rev-vdW-DF2 run on YHF in P4/nmm finished: computed band-gap energy = 0.0 eV
DFT-r2SCAN run on Cr2WNd3B12(010) surface in Cmmm, #65 finished: E_vac − EF = 2.7 eV
DFT-r2SCAN run on VTi4C5(001) surface in I4/m, #87 finished: E_vac − EF = 4.2 eV
DFT-r2SCAN run on InTi2N MAX phase(20-21) surface finished: E_surf = 1.6 J/m2
DFT-PBEsol run on InNb2Sc2C3 in P63/mmc, #194 finished: computed band-gap energy = 0.0 eV
DFT-r2SCAN run on ScZrNb4Cu3 in P4/nmm finished: r2SCAN electron-phonon resistivity at 300 K in the lowest-resistivity direction = 37.65 μΩ-cm, resistivity anisotropy ρ_max/ρ_min (r2SCAN) = 5.64, phonon-limited resistivity at 77 K from the Ziman formula (r2SCAN) = 8.99 μΩ-cm, r2SCAN relative temperature coefficient of the electron-phonon resistivity, d(ln ρ)/dT, at 300 K = 0.355 % per K, Drude relaxation time at 300 K (r2SCAN) = 4.3 fs, intraband plasma energy at the r2SCAN level = 4.69 eV
r2SCANh run on MgGa(CN2)2(OH) in P1, #1 finished: computed direct gap Eg^dir = 4.43 eV, computed band-gap energy (incl. SOC) = 4.36 eV, ρ_calc = 2.54 g/cm³, energy relative to competing phases = 171 meV/atom
r2SCAN+rVV10 run on orthorhombic ZnGeN2(120) surface in Pna21, #33 finished: E_surf = 2.1 J/m2
DFT-r2SCAN run on LaSeS in P4bm, (211) surface finished: E_surf = 0.6 J/m2
a model fitted to full electron-phonon transport (PBEsol, on bands fitted to HSE06's, with spin-orbit coupling) run on RhZrAs in F-43m, #216, carriers: holes finished: optimal orientation-averaged p-type S²σ from a model fitted to full e-ph matrix elements = 22 μW/(cm K²)
DFT-HSE06 run on Be5Ge2N6 in C222, #21 finished: ΔHf = -0.8 eV per atom
DFT-r2SCAN run on Y2AgSi3 in P-6m2 finished: total magnetic moment per atom = 0.0 μ_B/atom